Simulation summary

- Pb₆SSe₅ in C2/m, no. 12, +1% equibiaxial strain in (100), other strain components zero: GFN1-xTB (tight binding) strain energy per atom 3.203 meV atom⁻¹, half-trace of the in-plane stress tensor (compression negative) 1.977 GPa
- GeSi₃ in P3m1, no. 156, +2.4% equibiaxial strain in (0001), other strain components zero: r²SCAN strain energy per atom 16.67 meV atom⁻¹, half-trace of the in-plane stress tensor (compression negative) 5.179 GPa
- Ag₂HgSnS₃Se in Cm, no. 8, under uniaxial strain of -2% in the [010] direction: GGA-PBEsol strain energy per atom 1.283 meV atom⁻¹, uniaxial stress σ (positive in tension) -0.827 GPa
- BN (boron nitride) in F-43m, no. 216, under uniaxial strain of -0.5% in the [111] direction: r²SCAN strain energy per atom 0.525 meV atom⁻¹, uniaxial stress σ (positive in tension) -5.086 GPa
- 4H-silicon carbide in P6₃mc, no. 186, under uniaxial strain of +2.4% in the [11-20] direction: r²SCAN strain energy per atom 8.840 meV atom⁻¹, uniaxial stress σ (positive in tension) 11.32 GPa
- Li₂SnGeSe₃S in Cm, no. 8, +1.6% equibiaxial strain in (100), other strain components zero: r²SCAN strain energy per atom 3.211 meV atom⁻¹, half-trace of the in-plane stress tensor (compression negative) 1.292 GPa
- BeZnGe₂As₄ in I-4, no. 82, shear strain of +6.75% between the [100] and [001] directions: PET-MAD-S 1.6+D3(BJ) (machine-learned potential) strain energy per atom 17.51 meV atom⁻¹, σ_shear 3.970 GPa
- Al2PAs in P-4m2, +2.4% uniaxial strain along [001]: optPBE-vdW strain energy per atom 3.223 meV atom⁻¹, uniaxial stress σ (positive in tension) 2.001 GPa
- TiSi₂C₃ in P3m1, no. 156, -3% strain along [0001], no Poisson relaxation: PET-OMat-S (machine-learned potential) strain energy per atom 13.32 meV atom⁻¹, uniaxial stress σ (positive in tension) -12.58 GPa
- antiperovskite Sr₃SnO, under uniaxial strain of -1.6% in the [001] direction: MACE-MPA-0+D3(BJ) (machine-learned potential) strain energy per atom 1.881 meV atom⁻¹, uniaxial stress σ (positive in tension) -1.444 GPa
- SiP (silicon phosphide) in R-3m, no. 166, (0001) biaxial strain, ε = -1%: BLYP+D3 strain energy per atom 2.468 meV atom⁻¹, half-trace of the in-plane stress tensor (compression negative) -1.849 GPa
- SrCu₂O₂ in I4₁/amd, no. 141, under uniaxial strain of -2% in the [001] direction: rigid-ion Morse (force field) (remark: doubtful: it relaxed to a cell whose proportions differ from the given one's by over 8%) strain energy per atom 2.917 meV atom⁻¹, uniaxial stress σ (positive in tension) -3.450 GPa
- YSc₃O₈ in Cm, no. 8, +1.6% equibiaxial strain in (010), other strain components zero: r²SCAN strain energy per atom 7.200 meV atom⁻¹, half-trace of the in-plane stress tensor (compression negative) 6.263 GPa
- Ag2ZrCl6 in R-3, -2% biaxial strain in the (0001) plane: LDA strain energy per atom 2.563 meV atom⁻¹, half-trace of the in-plane stress tensor (compression negative) -0.937 GPa
- MgZnSe₂ in R-3m, no. 166, (0001) biaxial strain, ε = +1%: PET-MAD-S 1.6 (machine-learned potential) strain energy per atom 1.760 meV atom⁻¹, half-trace of the in-plane stress tensor (compression negative) 1.419 GPa
- GaBr2I in P63/mmc, -1% biaxial strain in the (11-20) plane: WC strain energy per atom 0.258 meV atom⁻¹, half-trace of the in-plane stress tensor (compression negative) -0.110 GPa
- HfSeH2 in R3m, -1.5% biaxial strain in the (0001) plane: BLYP strain energy per atom 5.052 meV atom⁻¹, half-trace of the in-plane stress tensor (compression negative) -4.197 GPa
- Li₂H₆PtO₆ in P-3, no. 147, (0001) biaxial strain, ε = -0.75%: r²SCAN+D3(BJ) strain energy per atom 0.320 meV atom⁻¹, half-trace of the in-plane stress tensor (compression negative) -0.979 GPa
- Na3TeF in Pm-3m, -2.4% biaxial strain in the (001) plane, other dimensions held: r²SCAN strain energy per atom 6.496 meV atom⁻¹, half-trace of the in-plane stress tensor (compression negative) -2.274 GPa
- PbN3Cl in P21/m, +0.8% uniaxial strain along [001]: GGA-PBEsol strain energy per atom 0.116 meV atom⁻¹, uniaxial stress σ (positive in tension) 0.260 GPa
- Pt2Au3 in R-3m, -2% biaxial strain in the (0001) plane: EAM (force field) strain energy per atom 10.25 meV atom⁻¹, half-trace of the in-plane stress tensor (compression negative) -4.457 GPa
- Sc₄TiO₈ in C2/m, no. 12, +1.5% equibiaxial strain in (010), other strain components zero: GGA-PBEsol strain energy per atom 4.878 meV atom⁻¹, half-trace of the in-plane stress tensor (compression negative) 4.208 GPa
- K₄GaBr₅ in I4, no. 79, (001) biaxial strain, ε = +2%: WC strain energy per atom 3.303 meV atom⁻¹, half-trace of the in-plane stress tensor (compression negative) 0.719 GPa
- GaAl5P5As in Cm, +1% biaxial strain in the (001) plane: GGA-PBEsol strain energy per atom 2.235 meV atom⁻¹, half-trace of the in-plane stress tensor (compression negative) 1.707 GPa